DFT results

DFT (r2SCAN) run on Ca5Zn2Al (I4/mcm) finished: mean Bader basin volume (Ca) = 18.1 Å³, mean Bader basin volume (Zn) = 40.6 Å³, mean Bader basin volume (Al) = 67.0 Å³
DFT (r2SCAN) run on NbCoPt6 (C2/m) finished: mean Bader basin volume (Nb) = 11.4 Å³, mean Bader basin volume (Co) = 10.2 Å³, mean Bader basin volume (Pt) = 16.6 Å³
DFT (r2SCAN) run on IrPtGe2 (#26) finished: mean Bader basin volume (Ir) = 18.4 Å³, mean Bader basin volume (Pt) = 19.1 Å³, mean Bader basin volume (Ge) = 13.1 Å³
DFT (r2SCAN) run on La2Cu2AsO2Se (#99) finished: mean Bader basin volume (La) = 19.5 Å³, mean Bader basin volume (Cu) = 14.0 Å³, mean Bader basin volume (As) = 25.7 Å³, mean Bader basin volume (O) = 13.1 Å³, mean Bader basin volume (Se) = 27.3 Å³
DFT (r2SCAN) run on Pt2Cu3Zn6 (#1) finished: mean Bader basin volume (Pt) = 19.1 Å³, mean Bader basin volume (Cu) = 12.3 Å³, mean Bader basin volume (Zn) = 11.9 Å³
DFT (r2SCAN) run on SrTl2 (#194) finished: mean Bader basin volume (Sr) = 21.7 Å³, mean Bader basin volume (Tl) = 36.4 Å³
DFT (r2SCAN) run on LaNi2GaSi (#129) finished: mean Bader basin volume (La) = 20.1 Å³, mean Bader basin volume (Ni) = 15.3 Å³, mean Bader basin volume (Ga) = 16.4 Å³, mean Bader basin volume (Si) = 16.3 Å³
r2SCAN+U run on CaMn3O6 (#14) finished: mean Bader basin volume (Ca) = 11.4 Å³, mean Bader basin volume (Mn) = 7.6 Å³, mean Bader basin volume (O) = 12.4 Å³
DFT (r2SCAN) run on Sr2IrZn2 (C2/m) finished: mean Bader basin volume (Sr) = 21.3 Å³, mean Bader basin volume (Ir) = 33.8 Å³, mean Bader basin volume (Zn) = 27.2 Å³
DFT (r2SCAN) run on K2Zn(H2P2O7)2·2H2O (#2) finished: mean Bader basin volume (K) = 20.7 Å³, mean Bader basin volume (Zn) = 8.7 Å³, mean Bader basin volume (H) = 1.5 Å³, mean Bader basin volume (P) = 2.9 Å³, mean Bader basin volume (O) = 17.1 Å³
DFT (r2SCAN) run on BaBiTeO6 (#149) finished: mean Bader basin volume (Ba) = 26.7 Å³, mean Bader basin volume (Bi) = 16.4 Å³, mean Bader basin volume (Te) = 8.8 Å³, mean Bader basin volume (O) = 16.9 Å³
DFT (r2SCAN) run on Ca2TiSnSi2O10 (#2) finished: mean Bader basin volume (Ca) = 12.0 Å³, mean Bader basin volume (Ti) = 6.8 Å³, mean Bader basin volume (Sn) = 9.4 Å³, mean Bader basin volume (Si) = 2.8 Å³, mean Bader basin volume (O) = 14.4 Å³
r2SCAN+rVV10 run on La6SbSe5 (C2/m) finished: mean Bader basin volume (La) = 23.7 Å³, mean Bader basin volume (Sb) = 41.5 Å³, mean Bader basin volume (Se) = 33.3 Å³
DFT (r2SCAN) run on La2RuGa (P21/m) finished: mean Bader basin volume (La) = 25.2 Å³, mean Bader basin volume (Ru) = 26.8 Å³, mean Bader basin volume (Ga) = 25.5 Å³
r2SCAN+U+rVV10 run on Cs2RbTiCl6 (#12) finished: mean Bader basin volume (Cs) = 40.6 Å³, mean Bader basin volume (Rb) = 25.9 Å³, mean Bader basin volume (Ti) = 9.4 Å³, mean Bader basin volume (Cl) = 34.3 Å³
DFT (r2SCAN) run on Ba2AlTe3O12 (R-3m) finished: mean Bader basin volume (Ba) = 28.1 Å³, mean Bader basin volume (Al) = 3.2 Å³, mean Bader basin volume (Te) = 9.3 Å³, mean Bader basin volume (O) = 14.4 Å³
r2SCAN+rVV10 run on PbPdBr5 (#15) finished: mean Bader basin volume (Pb) = 26.2 Å³, mean Bader basin volume (Pd) = 15.3 Å³, mean Bader basin volume (Br) = 33.6 Å³
r2SCAN+U+rVV10 run on RbNiIrCl6 (#149) finished: mean Bader basin volume (Rb) = 28.3 Å³, mean Bader basin volume (Ni) = 10.1 Å³, mean Bader basin volume (Ir) = 14.8 Å³, mean Bader basin volume (Cl) = 27.7 Å³
DFT (r2SCAN) run on CaScZn10 (#47) finished: mean Bader basin volume (Ca) = 14.0 Å³, mean Bader basin volume (Sc) = 13.1 Å³, mean Bader basin volume (Zn) = 16.8 Å³
DFT (r2SCAN) run on Nb5W2Mo5 (#12) finished: mean Bader basin volume (Nb) = 15.1 Å³, mean Bader basin volume (W) = 18.9 Å³, mean Bader basin volume (Mo) = 17.1 Å³
DFT (r2SCAN) run on V2W5 (C2/m) finished: mean Bader basin volume (V) = 10.2 Å³, mean Bader basin volume (W) = 17.1 Å³
DFT (r2SCAN) run on TiRhPt3 (#12) finished: mean Bader basin volume (Ti) = 8.9 Å³, mean Bader basin volume (Rh) = 14.3 Å³, mean Bader basin volume (Pt) = 17.1 Å³
DFT (r2SCAN) run on Y3Ni2Si3 (#63) finished: mean Bader basin volume (Y) = 15.3 Å³, mean Bader basin volume (Ni) = 16.9 Å³, mean Bader basin volume (Si) = 22.0 Å³
DFT (r2SCAN) run on CaAl2 (P63/mmc) finished: mean Bader basin volume (Ca) = 14.3 Å³, mean Bader basin volume (Al) = 26.8 Å³
DFT (r2SCAN) run on Ba2Mn2OSe2F2 (I4/mmm) finished: mean Bader basin volume (Ba) = 24.1 Å³, mean Bader basin volume (Mn) = 11.5 Å³, mean Bader basin volume (O) = 14.1 Å³, mean Bader basin volume (Se) = 32.0 Å³, mean Bader basin volume (F) = 14.7 Å³
DFT (r2SCAN) run on Eu5Si3 (I4/mcm) finished: mean Bader basin volume (Eu) = 24.0 Å³, mean Bader basin volume (Si) = 35.2 Å³
r2SCAN+rVV10 run on C4H2Cl2N4O3 (P21/c) finished: mean Bader basin volume (C) = 7.4 Å³, mean Bader basin volume (H) = 2.3 Å³, mean Bader basin volume (O) = 14.4 Å³, mean Bader basin volume (N) = 13.7 Å³, mean Bader basin volume (Cl) = 28.2 Å³
r2SCAN+rVV10 run on C7H7CoNO6 (#15) finished: mean Bader basin volume (N) = 12.8 Å³, mean Bader basin volume (H) = 3.1 Å³, mean Bader basin volume (Co) = 9.4 Å³, mean Bader basin volume (C) = 8.4 Å³, mean Bader basin volume (O) = 15.8 Å³
r2SCAN+rVV10 run on ScHBrCl (#186) finished: mean Bader basin volume (Sc) = 9.6 Å³, mean Bader basin volume (H) = 6.3 Å³, mean Bader basin volume (Br) = 29.5 Å³, mean Bader basin volume (Cl) = 26.5 Å³
DFT (r2SCAN) run on Cs3Zn2PaO6 (#164) finished: mean Bader basin volume (Cs) = 36.3 Å³, mean Bader basin volume (Zn) = 14.9 Å³, mean Bader basin volume (Pa) = 15.8 Å³, mean Bader basin volume (O) = 16.9 Å³
r2SCAN+rVV10 run on C3H16Cd2N2O14S3 (#2) finished: mean Bader basin volume (N) = 12.0 Å³, mean Bader basin volume (H) = 3.5 Å³, mean Bader basin volume (Cd) = 14.2 Å³, mean Bader basin volume (C) = 7.9 Å³, mean Bader basin volume (S) = 3.5 Å³, mean Bader basin volume (O) = 15.6 Å³
DFT (r2SCAN) run on NiGe2 (#12) finished: mean Bader basin volume (Ni) = 12.4 Å³, mean Bader basin volume (Ge) = 16.3 Å³